We ran HSEsol on a TiV<sub>2</sub>Mo(110) slab [#225] (6.5-Å-thick slab) and found that its work function is 4.73 eV.
When TaRu3Si2 [P4/mmm] is calculated with DFT (PBEsol), the shear modulus (Hill average) is 101.8 GPa, the Young's modulus (Hill average) is 271.8 GPa, the elastic constant C11 is 468.4 GPa, the elastic constant C12 is 156.8 GPa, the elastic constant C13 is 206.9 GPa and the elastic constant C33 is 404.8 GPa.
We ran rev-vdW-DF2 on a sheet of Mg2VBr6 [C2/m] (2 layers) and found that its net moment is 0.33 μB per atom.
When BiSbSe3 [Pmn21] is calculated with PET-OMat-S+D3(BJ) (machine-learned potential), the energy of formation is -0.32 eV per atom.
We ran DFT-LDA on a neutral Hf vacancy (7-fold site) in Hf<sub>2</sub>BN [#63] (32-site supercell, all Δμ = 0 relative to the elemental phases) (remark: doubtful: it includes the strain energy of another functional's geometry) and found that its defect formation energy is 4.96 eV.
We ran MS1 on a neutral S vacancy in Y<sub>4</sub>Se<sub>3</sub>S [#221] (32-site supercell, all Δμ = 0 relative to the elemental phases) (remark: doubtful: it includes the strain energy of another functional's geometry) and found that its defect formation energy is 4.02 eV.
We ran HSE06 hybrid DFT on Pd8CdGa3 [P1] and found that its energy of formation is -0.70 eV per atom.
When a Sc<sub>3</sub>HfC<sub>2</sub>Sb<sub>2</sub>(11-20) slab [#156] (6.7-Å-thick slab) is calculated with PET-OMat-S (machine-learned potential), the surface energy is 1.32 J/m².
We ran PBEsol+D3(BJ) on substitutional Cl on the F site in BaMgBiF [#129] (site fraction 1/8) (remark: doubtful: it includes the strain energy of another functional's geometry) and found that its substitution energy is 2.37 eV.
We ran HSE06 hybrid DFT on a neutral Al vacancy (site 5 of 8) in Al<sub>8</sub>As<sub>7</sub>Sb [#8] (32-atom supercell) and found that its calculated widest gap near the Fermi level is 1.431 eV and its calculated gap between filled and empty levels is 0.000 eV.
We ran DFT (PBEsol) on substitutional Cd on the In site in In<sub>2</sub>GaAlTe<sub>4</sub> [#121] (site fraction 1/8) and found that its calculated gap between filled and empty levels is 0.000 eV.
We ran rev-vdW-DF2 on a two-dimensional (2D) nanosheet of Sn<sub>4</sub>PtS<sub>10</sub> [#12] (2-layer) and found that its electron affinity is 5.22 eV.
We ran r2SCAN meta-GGA on Sb<sub>4</sub>As<sub>2</sub>SeS<sub>2</sub> [#12] (remark: doubtful: it relaxed to a cell whose proportions differ from the given one's by over 8%) and found that its volume is 28.0 Å³ per atom.
When the (10-10) surface of Ba6IrPt [R-3] (11.0 Å film) is calculated with DFT (PBEsol), the density of states within about 0.2 eV of the Fermi level is 0.840 states/eV per atom.
When substitutional Al on the Co site (10-fold site) in ThCo<sub>9</sub>Si<sub>2</sub> [#141] (site fraction 1/18) is calculated with DFT (PBEsol), the density of states within about 0.4 eV of the Fermi level is 1.217 states/eV per atom, the spin polarisation near the Fermi level is -32.40 %, the net spin moment of the cell is 12.14 μB and the largest spin moment on one atom is 0.966 μB.
We ran rev-vdW-DF2 on Ta<sub>2</sub>NbW<sub>5</sub> [#139] and found that its density of states within about 0.2 eV of the Fermi level is 0.442 states/eV per atom.